| crystal | symmetry | functional | formation energy per atom [eV/atom] |
|---|---|---|---|
| monoclinic Br1 I2 La1 | P21/m, No. 11 | PET-OMat-S (machine-learned potential) | -1.84 |